Calculated properties

HSE06 on r2SCAN geometries gives an In atom (bonded to 5 O; 3.74 Å from the defect) at an O vacancy (charge 0; the missing O was bonded to 3 In and 1 Ga; nearest metals In at 1.9 Å, In at 2.1 Å, In at 2.4 Å, Ga at 2.4 Å and Ga at 3.7 Å) in amorphous In-Ga-Zn oxide (In:Ga:Zn = 3:2:1) (remark: such values missed their lab check, which had only other elements; a learned potential made the glass; it may ionize in a larger cell; the sign means little, as η is near 1) a quadrupole coupling C_Q of ¹¹⁵In of -191 MHz.

r2SCAN with semicore states predicts that an In atom (bonded to 6 O at 2.03 to 2.61 Å) in amorphous indium zinc oxide with an atomic In:Zn ratio of 2:1 (defect-free, quenched sample 8) (remark: such values missed their lab check, which had only other elements; a learned potential made the glass) has a quadrupole coupling C_Q of ¹¹⁵In of -296 MHz.